Calculated properties

[PBE] AlCdGaS4 (C2, no. 5) (remark: doubtful): harmonic mean of the directional hole effective masses = 0.683 mₑ
[LDA] MoSSe (P6_3mc, no. 186), 2D sheet, 1 layer (remark: doubtful): harmonic mean of the directional hole effective masses = 0.681 mₑ
[r²SCAN+D3(BJ)] GaInSeTe (R3m, no. 160): harmonic mean of the directional hole effective masses = 0.231 mₑ
[PBE] AsO10PSb2 (C2, no. 5): harmonic mean of the directional hole effective masses = 2.365 mₑ, enthalpy of mixing ΔH_mix from the C2/c end members SbPO5 and SbAsO5 = 7.593 meV per atom
[PBE] Se3TeZn4 (P-43m, no. 215): harmonic mean of the directional hole effective masses = 0.196 mₑ, isotropic shear modulus μ (Hill approximation) = 25.40 GPa, modulus of elasticity (Hill average) = 65.54 GPa, C11 = 73.61 GPa, C12 = 41.38 GPa, C44 = 34.45 GPa
[PBE] AlInO3 (R3c, no. 161) (remark: doubtful): harmonic mean of the directional hole effective masses = 2.648 mₑ
[PBE+D3(BJ)] PbO (Pmn21), sheet, 3 layers (remark: doubtful): harmonic mean of the directional hole effective masses = 2.534 mₑ
[LDA] AlN3Sc2 (Cmc2_1, no. 36): harmonic mean of the directional hole effective masses = 0.413 mₑ
[GLLB-SC] As2CdSrZn (P3m1, no. 156): harmonic mean of the directional hole effective masses = 0.137 mₑ
[PBE+D3(BJ)] S5Se3Sn4 (Cm, no. 8) (remark: doubtful): harmonic mean of the directional hole effective masses = 1.095 mₑ
[r²SCAN+D3(BJ)] Cu2SO4 (Fddd), sheet, 3 layers: harmonic mean of the directional hole effective masses = 6.404 mₑ
[PBE+D3(BJ)] IInTe (P2_1/c, no. 14), 2D sheet, 2 layers: harmonic mean of the directional hole effective masses = 3.014 mₑ
[PBE] CdO6Sn4Zn (Cm, no. 8): harmonic mean of the directional hole effective masses = 1.853 mₑ, enthalpy of mixing ΔH_mix from the Cm end members CdSn2O3 and ZnSn2O3 = 9.244 meV per atom
[PBE+D3(BJ)] AlGaN4Zn3 (Cc, no. 9): harmonic mean of the directional hole effective masses = 0.913 mₑ
[PBEsol] Cd3Mg3S8Se4Zn6 (Cm, no. 8): harmonic mean of the directional hole effective masses = 0.455 mₑ, enthalpy of mixing ΔH_mix from the P3m1 end members MgCdZn2S4 and MgCdZn2Se4 = 2.782 meV per atom
[RPBE] ScGaIn2O6 (R3): harmonic mean of the directional hole effective masses = 2.034 mₑ
[r2SCAN] As3Li4PZn4 (P-43m, no. 215): harmonic mean of the directional hole effective masses = 0.190 mₑ
[PBEsol] In2AlGaO6 (R3): harmonic mean of the directional hole effective masses = 1.664 mₑ, isotropic shear modulus μ (Hill approximation) = 86.65 GPa, modulus of elasticity (Hill average) = 223.8 GPa, highest Gamma-point phonon wavenumber of the calculated cell = 652.3 cm^-1, enthalpy of mixing ΔH_mix from the R3c end members InAlO3 and InGaO3 = 3.814 meV per atom, Hill-averaged Poisson ratio = 0.291
[PBE+D3(BJ)] Cl3I3Sb2 (P31m, no. 157) (remark: doubtful): harmonic mean of the directional hole effective masses = 1.687 mₑ
[mBJ] Al8As5Bi2Sb (I-42m, no. 121) (remark: doubtful): harmonic mean of the directional hole effective masses = 0.234 mₑ
[LDA] Ge4S2SeTe (Pm, no. 6): harmonic mean of the directional hole effective masses = 0.419 mₑ, isotropic shear modulus μ (Hill approximation) = 22.60 GPa, modulus of elasticity (Hill average) = 56.88 GPa, highest Gamma-point phonon wavenumber of the calculated cell = 305.9 cm^-1, Hill-averaged Poisson ratio = 0.259
[PBEsol] HfSnGe2Si4O16 (C2): harmonic mean of the directional hole effective masses = 3.572 mₑ
[PBEsol+D3(BJ)] GeO8SiSn2 (Pmmm, no. 47): harmonic mean of the directional hole effective masses = 1.687 mₑ, highest Gamma-point phonon wavenumber of the calculated cell = 874.2 cm^-1
[LDA] S2Sc2Se (I-4m2, no. 119) (remark: doubtful: the gap is so narrow that the bands may be inverted): harmonic mean of the directional hole effective masses = 1.121 mₑ